DFT results

Task: estimate the MEAM (force field) result for L10 CuPd (remark: doubtful: the cell and its end members may not have kept one structure).
Answer: mixing energy relative to Pd and Cu in the Fm$\bar{3}$m structure -162.0 meV atom⁻¹